VCoB3 [Cmcm, orthorhombic], r2SCAN cell and atomic positions, with b > a > c by PBEsol + Boltzmann transport with a constant mean free path (remark: the same calculation in r2SCAN missed its lab check; the mean Hall coefficient's sign depends on the scattering that is assumed; so anisotropic that a polycrystal's value can lie far from the mean) => 295 K ordinary Hall coeff. (low field, B along a, − for electrons, + for holes) -1.16 ×10⁻¹⁰ m³/C, ordinary Hall coefficient for B ∥ b and ωcτ ≪ 1 at 295 K (RH < 0 for electrons) -2.13 ×10⁻¹⁰ m³/C, low-field ordinary Hall coeff. (295 K, B ∥ c, n-type negative) 1.55 ×10⁻¹⁰ m³/C, direction-averaged ordinary low-field Hall coefficient RH at 295 K (negative for electrons) -0.577 ×10⁻¹⁰ m³/C
beta1-Cu3Al [Fm-3m], r2SCAN structure by r²SCAN + Boltzmann transport with a constant relaxation time (remark: this method missed its lab check on Hall coefficients for a constant mean free path; the lattice has imaginary phonons at 295 K in one or more functionals) => low-field Hall coefficient R0 at T = 295 K 0.250 ×10⁻¹⁰ m³/C
BaNi2Ge2 [I4/mmm, tetragonal], relaxed using the r2SCAN functional by PBEsol + Boltzmann transport with a constant mean free path (remark: the same calculation in r2SCAN missed its lab check; so anisotropic that a polycrystal's value can lie far from the mean) => 295 K ordinary Hall coeff. (low field, B along a, − for electrons, + for holes) 0.572 ×10⁻¹⁰ m³/C, low-field ordinary Hall coeff. (295 K, B ∥ c, n-type negative) -0.161 ×10⁻¹⁰ m³/C, direction-averaged ordinary low-field Hall coefficient RH at 295 K (negative for electrons) 0.328 ×10⁻¹⁰ m³/C
PtPb2 [I4/mcm, tetragonal], relaxed using the r2SCAN functional by HSE06 + Boltzmann transport with a constant mean free path (remark: the same calculation in r2SCAN missed its lab check; the mean Hall coefficient's sign depends on the scattering that is assumed) => 295 K ordinary Hall coeff. (low field, B along a, − for electrons, + for holes) -0.236 ×10⁻¹⁰ m³/C, low-field ordinary Hall coeff. (295 K, B ∥ c, n-type negative) -0.411 ×10⁻¹⁰ m³/C, direction-averaged ordinary low-field Hall coefficient RH at 295 K (negative for electrons) -0.295 ×10⁻¹⁰ m³/C
LuAg2 [I4/mmm, tetragonal], relaxed using the r2SCAN functional by r²SCAN + Boltzmann transport with a constant mean free path (remark: this method missed its lab check) => 295 K ordinary Hall coeff. (low field, B along a, − for electrons, + for holes) -3.06 ×10⁻¹⁰ m³/C, low-field ordinary Hall coeff. (295 K, B ∥ c, n-type negative) 3.14 ×10⁻¹⁰ m³/C, direction-averaged ordinary low-field Hall coefficient RH at 295 K (negative for electrons) -0.995 ×10⁻¹⁰ m³/C
PdGa [P2_13, cubic], relaxed using the r2SCAN functional by PBEsol + Boltzmann transport with a constant mean free path (remark: the same calculation in r2SCAN missed its lab check) => low-field Hall coefficient R0 at T = 295 K 6.29 ×10⁻¹⁰ m³/C
B2 TiRh, relaxed using the r2SCAN functional by PBEsol + Boltzmann transport with a constant mean free path (remark: the same calculation in r2SCAN missed its lab check; the lattice has imaginary phonons at 295 K in one or more functionals) => low-field Hall coefficient R0 at T = 295 K -1.05 ×10⁻¹⁰ m³/C
B2 ScCd [Pm-3m], r2SCAN structure by r²SCAN + Boltzmann transport with a constant relaxation time (remark: this method missed its lab check on Hall coefficients for a constant mean free path) => low-field Hall coefficient R0 at T = 295 K 1.37 ×10⁻¹⁰ m³/C
Ca3Hg2 [P4/mbm, tetragonal], relaxed using the r2SCAN functional by r²SCAN+SOC + Boltzmann transport with a constant mean free path (remark: the same calculation in r2SCAN missed its lab check) => 295 K ordinary Hall coeff. (low field, B along a, − for electrons, + for holes) -1.45 ×10⁻¹⁰ m³/C, low-field ordinary Hall coeff. (295 K, B ∥ c, n-type negative) 7.88 ×10⁻¹⁰ m³/C, direction-averaged ordinary low-field Hall coefficient RH at 295 K (negative for electrons) 1.66 ×10⁻¹⁰ m³/C
YPd [Cmcm, orthorhombic], r²SCAN geometry, a < c < b setting by r²SCAN + Boltzmann transport with a constant relaxation time (remark: this method missed its lab check on Hall coefficients for a constant mean free path; the mean Hall coefficient's sign depends on the scattering that is assumed; so anisotropic that a polycrystal's value can lie far from the mean) => 295 K ordinary Hall coeff. (low field, B along a, − for electrons, + for holes) -0.590 ×10⁻¹⁰ m³/C, ordinary Hall coefficient for B ∥ b and ωcτ ≪ 1 at 295 K (RH < 0 for electrons) 0.283 ×10⁻¹⁰ m³/C, low-field ordinary Hall coeff. (295 K, B ∥ c, n-type negative) -0.625 ×10⁻¹⁰ m³/C, direction-averaged ordinary low-field Hall coefficient RH at 295 K (negative for electrons) -0.311 ×10⁻¹⁰ m³/C
ZrCu [P2_1/m, monoclinic], structure optimized with r2SCAN, axes chosen so that c > b > a by PBEsol + Boltzmann transport with a constant mean free path (remark: the same calculation in r2SCAN missed its lab check; the lattice has imaginary phonons at 295 K in one or more functionals; the mean Hall coefficient's sign depends on the scattering that is assumed) => direction-averaged ordinary low-field Hall coefficient RH at 295 K (negative for electrons) -0.204 ×10⁻¹⁰ m³/C
NaAuSn [Pnma], r2SCAN structure, axes b < a < c by r²SCAN + Boltzmann transport with a constant relaxation time (remark: this method missed its lab check on Hall coefficients for a constant mean free path) => 295 K ordinary Hall coeff. (low field, B along a, − for electrons, + for holes) 0.964 ×10⁻¹⁰ m³/C, ordinary Hall coefficient for B ∥ b and ωcτ ≪ 1 at 295 K (RH < 0 for electrons) -1.52 ×10⁻¹⁰ m³/C, low-field ordinary Hall coeff. (295 K, B ∥ c, n-type negative) -4.34 ×10⁻¹⁰ m³/C, direction-averaged ordinary low-field Hall coefficient RH at 295 K (negative for electrons) -1.63 ×10⁻¹⁰ m³/C
NbNiAs2 [Pnma, orthorhombic], r2SCAN-optimized geometry with lattice parameters b < a < c by HSE06 + Boltzmann transport with a constant relaxation time (remark: the same calculation in r2SCAN missed its lab check on Hall coefficients for a constant mean free path) => 295 K ordinary Hall coeff. (low field, B along a, − for electrons, + for holes) 7.56 ×10⁻¹⁰ m³/C, ordinary Hall coefficient for B ∥ b and ωcτ ≪ 1 at 295 K (RH < 0 for electrons) 2.26 ×10⁻¹⁰ m³/C, low-field ordinary Hall coeff. (295 K, B ∥ c, n-type negative) -0.591 ×10⁻¹⁰ m³/C, direction-averaged ordinary low-field Hall coefficient RH at 295 K (negative for electrons) 3.08 ×10⁻¹⁰ m³/C
PtPb [P63/mmc] by PBEsol + Boltzmann transport with electron-phonon scattering (remark: the same calculation in r2SCAN missed its lab check on Hall coefficients for a constant mean free path; may not be converged) => 295 K ordinary Hall coeff. (low field, B along a, − for electrons, + for holes) -0.205 ×10⁻¹⁰ m³/C, low-field ordinary Hall coeff. (295 K, B ∥ c, n-type negative) -0.275 ×10⁻¹⁰ m³/C, direction-averaged ordinary low-field Hall coefficient RH at 295 K (negative for electrons) -0.228 ×10⁻¹⁰ m³/C, Hall mobility μH limited by electron-phonon scattering (T = 295 K, from orientationally averaged quantities) 1.4 cm² V⁻¹ s⁻¹
LuPtSn [P-62m, hexagonal], relaxed using the r2SCAN functional by r²SCAN + Boltzmann transport with a constant relaxation time (remark: this method missed its lab check on Hall coefficients for a constant mean free path; so anisotropic that a polycrystal's value can lie far from the mean) => 295 K ordinary Hall coeff. (low field, B along a, − for electrons, + for holes) 4.14 ×10⁻¹⁰ m³/C, low-field ordinary Hall coeff. (295 K, B ∥ c, n-type negative) 36.8 ×10⁻¹⁰ m³/C, direction-averaged ordinary low-field Hall coefficient RH at 295 K (negative for electrons) 15.0 ×10⁻¹⁰ m³/C
MoNi3 [Pmmn, orthorhombic], r²SCAN geometry, a < c < b setting by r²SCAN+SOC + Boltzmann transport with a constant mean free path (remark: the same calculation in r2SCAN missed its lab check; a component's sign depends on the scattering that is assumed; so anisotropic that a polycrystal's value can lie far from the mean) => 295 K ordinary Hall coeff. (low field, B along a, − for electrons, + for holes) 0.349 ×10⁻¹⁰ m³/C, ordinary Hall coefficient for B ∥ b and ωcτ ≪ 1 at 295 K (RH < 0 for electrons) 1.86 ×10⁻¹⁰ m³/C, low-field ordinary Hall coeff. (295 K, B ∥ c, n-type negative) -0.225 ×10⁻¹⁰ m³/C, direction-averaged ordinary low-field Hall coefficient RH at 295 K (negative for electrons) 0.660 ×10⁻¹⁰ m³/C
Heusler ScNi2Sn by r²SCAN + Boltzmann transport with electron-phonon scattering (remark: this method missed its lab check on Hall coefficients for a constant mean free path) => low-field Hall coefficient R0 at T = 295 K 5.93 ×10⁻¹⁰ m³/C, lattice-scattering-limited Hall mobility at 295 K 14 cm² V⁻¹ s⁻¹
NbPd2 [Immm, orthorhombic], c > b > a by PBEsol + Boltzmann transport with electron-phonon scattering (remark: the same calculation in r2SCAN missed its lab check on Hall coefficients for a constant mean free path; so anisotropic that a polycrystal's value can lie far from the mean) => 295 K ordinary Hall coeff. (low field, B along a, − for electrons, + for holes) 0.958 ×10⁻¹⁰ m³/C, ordinary Hall coefficient for B ∥ b and ωcτ ≪ 1 at 295 K (RH < 0 for electrons) -0.364 ×10⁻¹⁰ m³/C, low-field ordinary Hall coeff. (295 K, B ∥ c, n-type negative) 1.15 ×10⁻¹⁰ m³/C, direction-averaged ordinary low-field Hall coefficient RH at 295 K (negative for electrons) 0.582 ×10⁻¹⁰ m³/C, Hall mobility μH limited by electron-phonon scattering (T = 295 K, from orientationally averaged quantities) 5.3 cm² V⁻¹ s⁻¹
Ta6Zn7 [R-3m], r2SCAN structure by r²SCAN + Boltzmann transport with a constant mean free path (remark: this method missed its lab check) => 295 K ordinary Hall coeff. (low field, B along a, − for electrons, + for holes) 0.145 ×10⁻¹⁰ m³/C, low-field ordinary Hall coeff. (295 K, B ∥ c, n-type negative) -30.4 ×10⁻¹⁰ m³/C, direction-averaged ordinary low-field Hall coefficient RH at 295 K (negative for electrons) -10.0 ×10⁻¹⁰ m³/C
HfCo6Ge6 [P6/mmm], r2SCAN structure by r²SCAN+SOC + Boltzmann transport with a constant relaxation time (remark: the same calculation in r2SCAN missed its lab check on Hall coefficients for a constant mean free path; so anisotropic that a polycrystal's value can lie far from the mean) => 295 K ordinary Hall coeff. (low field, B along a, − for electrons, + for holes) 2.10 ×10⁻¹⁰ m³/C, low-field ordinary Hall coeff. (295 K, B ∥ c, n-type negative) 5.97 ×10⁻¹⁰ m³/C, direction-averaged ordinary low-field Hall coefficient RH at 295 K (negative for electrons) 3.39 ×10⁻¹⁰ m³/C
Heusler MgNi2Sn, relaxed using the r2SCAN functional by HSE06 + Boltzmann transport with a constant mean free path (remark: the same calculation in r2SCAN missed its lab check) => low-field Hall coefficient R0 at T = 295 K 0.632 ×10⁻¹⁰ m³/C
Sc2MgGa2 [P4/mbm, tetragonal], relaxed using the r2SCAN functional by r²SCAN + Boltzmann transport with a constant relaxation time (remark: this method missed its lab check on Hall coefficients for a constant mean free path) => 295 K ordinary Hall coeff. (low field, B along a, − for electrons, + for holes) 2.69 ×10⁻¹⁰ m³/C, low-field ordinary Hall coeff. (295 K, B ∥ c, n-type negative) -1.46 ×10⁻¹⁰ m³/C, direction-averaged ordinary low-field Hall coefficient RH at 295 K (negative for electrons) 1.31 ×10⁻¹⁰ m³/C
C14 WBe2, relaxed using the r2SCAN functional by HSE06 + Boltzmann transport with a constant mean free path (remark: the same calculation in r2SCAN missed its lab check; the mean Hall coefficient's sign depends on the scattering that is assumed) => 295 K ordinary Hall coeff. (low field, B along a, − for electrons, + for holes) 5.87 ×10⁻¹⁰ m³/C, low-field ordinary Hall coeff. (295 K, B ∥ c, n-type negative) 5.36 ×10⁻¹⁰ m³/C, direction-averaged ordinary low-field Hall coefficient RH at 295 K (negative for electrons) 5.70 ×10⁻¹⁰ m³/C
YAuGe [P6_3mc, hexagonal], relaxed using the r2SCAN functional by r²SCAN+SOC + Boltzmann transport with a constant relaxation time (remark: the same calculation in r2SCAN missed its lab check on Hall coefficients for a constant mean free path; the mean Hall coefficient's sign depends on the scattering that is assumed; so anisotropic that a polycrystal's value can lie far from the mean) => 295 K ordinary Hall coeff. (low field, B along a, − for electrons, + for holes) 171 ×10⁻¹⁰ m³/C, low-field ordinary Hall coeff. (295 K, B ∥ c, n-type negative) 219 ×10⁻¹⁰ m³/C, direction-averaged ordinary low-field Hall coefficient RH at 295 K (negative for electrons) 187 ×10⁻¹⁰ m³/C
LuHCl [R-3m, rhombohedral], relaxed using the r2SCAN functional by r²SCAN+SOC + Boltzmann transport with a constant relaxation time (remark: the same calculation in r2SCAN missed its lab check on Hall coefficients for a constant mean free path; without dispersion, so weakly bound layers or chains may lie too far apart; a component's sign depends on the scattering that is assumed; so anisotropic that a polycrystal's value can lie far from the mean; numerically unsure, as it hardly conducts in one direction) => 295 K ordinary Hall coeff. (low field, B along a, − for electrons, + for holes) -39.9 ×10⁻¹⁰ m³/C, low-field ordinary Hall coeff. (295 K, B ∥ c, n-type negative) 49.0 ×10⁻¹⁰ m³/C, direction-averaged ordinary low-field Hall coefficient RH at 295 K (negative for electrons) -10.2 ×10⁻¹⁰ m³/C
Lu5Si3C [P6_3/mcm, hexagonal], relaxed using the r2SCAN functional by r²SCAN+SOC + Boltzmann transport with a constant mean free path (remark: the same calculation in r2SCAN missed its lab check; a component's sign depends on the scattering that is assumed; so anisotropic that a polycrystal's value can lie far from the mean) => 295 K ordinary Hall coeff. (low field, B along a, − for electrons, + for holes) 11.4 ×10⁻¹⁰ m³/C, low-field ordinary Hall coeff. (295 K, B ∥ c, n-type negative) -6.55 ×10⁻¹⁰ m³/C, direction-averaged ordinary low-field Hall coefficient RH at 295 K (negative for electrons) 5.42 ×10⁻¹⁰ m³/C
LaRh3 [P6_3/mmc, hexagonal], relaxed using the r2SCAN functional by HSE06 + Boltzmann transport with a constant mean free path (remark: the same calculation in r2SCAN missed its lab check) => 295 K ordinary Hall coeff. (low field, B along a, − for electrons, + for holes) -1.85 ×10⁻¹⁰ m³/C, low-field ordinary Hall coeff. (295 K, B ∥ c, n-type negative) 2.92 ×10⁻¹⁰ m³/C, direction-averaged ordinary low-field Hall coefficient RH at 295 K (negative for electrons) -0.262 ×10⁻¹⁰ m³/C
L12 LuGa3 by r²SCAN + Boltzmann transport with electron-phonon scattering (remark: this method missed its lab check on Hall coefficients for a constant mean free path) => low-field Hall coefficient R0 at T = 295 K -2.38 ×10⁻¹⁰ m³/C, lattice-scattering-limited Hall mobility at 295 K 19 cm² V⁻¹ s⁻¹
alpha-MgPd3, relaxed using the r2SCAN functional by r²SCAN + Boltzmann transport with a constant relaxation time (remark: this method missed its lab check on Hall coefficients for a constant mean free path; the mean Hall coefficient's sign depends on the scattering that is assumed) => 295 K ordinary Hall coeff. (low field, B along a, − for electrons, + for holes) -3.01 ×10⁻¹⁰ m³/C, low-field ordinary Hall coeff. (295 K, B ∥ c, n-type negative) -3.22 ×10⁻¹⁰ m³/C, direction-averaged ordinary low-field Hall coefficient RH at 295 K (negative for electrons) -3.08 ×10⁻¹⁰ m³/C
potassium [Cmcm, orthorhombic], structure optimized with r2SCAN, axes chosen so that c > b > a by LAK + Boltzmann transport with a constant relaxation time (remark: the same calculation in r2SCAN missed its lab check on Hall coefficients for a constant mean free path; in the main functional it relaxed into a higher symmetry) => 295 K ordinary Hall coeff. (low field, B along a, − for electrons, + for holes) -4.89 ×10⁻¹⁰ m³/C, ordinary Hall coefficient for B ∥ b and ωcτ ≪ 1 at 295 K (RH < 0 for electrons) -4.87 ×10⁻¹⁰ m³/C, low-field ordinary Hall coeff. (295 K, B ∥ c, n-type negative) -4.79 ×10⁻¹⁰ m³/C, direction-averaged ordinary low-field Hall coefficient RH at 295 K (negative for electrons) -4.85 ×10⁻¹⁰ m³/C
LaHg3 [P6_3/mmc, hexagonal], relaxed using the r2SCAN functional by HSE06 + Boltzmann transport with a constant relaxation time (remark: the same calculation in r2SCAN missed its lab check on Hall coefficients for a constant mean free path; the mean Hall coefficient's sign depends on the scattering that is assumed) => 295 K ordinary Hall coeff. (low field, B along a, − for electrons, + for holes) -2.68 ×10⁻¹⁰ m³/C, low-field ordinary Hall coeff. (295 K, B ∥ c, n-type negative) -0.804 ×10⁻¹⁰ m³/C, direction-averaged ordinary low-field Hall coefficient RH at 295 K (negative for electrons) -2.06 ×10⁻¹⁰ m³/C
rhodium, relaxed using the r2SCAN functional by r²SCAN+SOC + Boltzmann transport with a constant mean free path (remark: the same calculation in r2SCAN missed its lab check) => low-field Hall coefficient R0 at T = 295 K 0.003 ×10⁻¹⁰ m³/C